First-principles data

At the RPBE ΔSCF on r2SCAN+rVV10 geometries level, a surface Ti atom (bonded to 6 N, and to N of the adsorbate; 0.8 Å below the adsorbate-free surface's top heavy atom) beside adsorbed atomic N on fully NH-covered TiN(111), with NH on the N sites that continue the bulk lattice (1.08 nm⁻² coverage) (remark: its lab check passed, but had no case like this; an idealized termination; its calibration, in a metal, may not carry over; a bond of the surface opens) shows a core-level Ti 2p3/2 binding energy (from the Fermi level, calibrated to one measured line) of 454.90 eV.